Simulation summary

1L-MoS2, recoil ejection of S from the surface, kick along the outward normal to the S atom, which has 3 S-Mo bonds to the surface and is outermost, 1.40 nm² cell at 0 K, one trajectory after a recoil of 6.535 eV; r2SCAN molecular dynamics; kinetic energy of the S along the normal (at 8.77 fs) 5.13 eV; kinetic energy of the S along the normal (at 19.62 fs) 2.90 eV; kinetic energy of the S along the normal (at 35.22 fs) 1.08 eV; kinetic energy of the S along the normal (at 55.25 fs) 0.63 eV; kinetic energy of the S along the normal (at 84.97 fs) 0.43 eV